Calculated properties

formula & space group & functional & electron effective mass [electron masses] \\
\hline
ordered K1.5Rb0.5Al2As2O & P1 & PBEsol+D3(BJ) & 0.21 \\